DFT results

We ran r²SCAN+rVV10 on anatase TiO₂:Al,Sb (1 Al and 1 Sb at Ti sites, 8-formula-unit cell) (lowest-energy configuration found, relaxed to zero stress, space group P4̄2m) (remark: not checked against measurements) and found that its smallest of the lattice parameters a, b and c is 3.765 angstrom, its second-longest unit-cell edge is 3.765 angstrom, its largest unit cell length is 9.614 angstrom, its formula-unit volume is 34.06 Å3 and its maximum ionic displacement relative to the ideal sites is 0.06 angstrom. When an α-PbO₂-type (TiO₂)_8 cell with Y occupying 2 and Mo occupying 1 of the Ti positions (most favorable arrangement found, P1 symmetry, no external stress) is calculated with r²SCAN+rVV10 (remark: not checked against measurements; the α-PbO2-type cell is partly reconstructed; the α-PbO2-type cell's phonons weren't tested), the smallest of the lattice parameters a, b and c is 4.702 angstrom, the second-longest unit-cell edge is 5.071 angstrom, the largest unit cell length is 5.562 angstrom, the formula-unit volume is 33.09 Å3 and the maximum ionic displacement relative to the ideal sites is 0.63 angstrom. We ran r²SCAN+rVV10 on Nd-substituted anatase TiO₂ with 2 Nd on the Ti sublattice and 1 vacancy on the O sublattice per 16 f.u. (most favorable arrangement found, P1 symmetry, no external stress) (remark: not checked against measurements) and found that its smallest of the lattice parameters a, b and c is 3.782 angstrom, its second-longest unit-cell edge is 3.811 angstrom, its largest unit cell length is 10.200 angstrom, its formula-unit volume is 36.75 Å3 and its maximum ionic displacement relative to the ideal sites is 0.79 angstrom. When an anatase cell of 16 TiO₂ units with strontium replacing 1 of the titanium atoms and 2 H in the interstices (most favorable arrangement found, C2 symmetry, no external stress) is calculated with r²SCAN+rVV10 (remark: not checked against measurements), the smallest of the lattice parameters a, b and c is 3.767 angstrom, the second-longest unit-cell edge is 3.767 angstrom, the largest unit cell length is 10.063 angstrom, the formula-unit volume is 35.71 Å3 and the maximum ionic displacement relative to the ideal sites is 0.87 angstrom. When anatase-type TiO₂ doped with 1 Ti-site V and 1 O-site N per 8 formula units (stress-free Cm structure, most stable atomic arrangement found) is calculated with r²SCAN+rVV10 (remark: not checked against measurements), the smallest of the lattice parameters a, b and c is 3.756 angstrom, the second-longest unit-cell edge is 3.820 angstrom, the largest unit cell length is 9.422 angstrom, the formula-unit volume is 33.80 Å3 and the maximum ionic displacement relative to the ideal sites is 0.28 angstrom.